{"compound": "Ti3Re2Cd", "space_group": "P4/mmm", "method": "r2SCAN meta-GGA", "ωp,mid/ωp,max (principal values)": 1, "fraction of incident solar radiation absorbed by a flat surface [%]": 46, "light transmittance τv of a layer of thickness 10 nm under daylight illumination [%]": 14, "−ε1/ε2 at 633 nm": 0.00, "reflectance R at λ = 633 nm [%]": 56, "polarization-dependent reflectance difference (633 nm) [points]": 4}
{"compound": "Ta2VC3 (01-12)", "space_group": "P-3m1, No. 164", "method": "r2SCAN meta-GGA", "workfunction [eV]": 3.81}